[BEEF-vdW] silver tantalum chloride (AgTaCl₆) (space group #148), +0.75% isotropic strain within the (0001) plane: volume = 27.5 Å³/atom
[MACE-MPA-0+D3(BJ) (machine-learned potential)] Cs₂NaSbSe₄ (space group #121): volume = 34.2 Å³/atom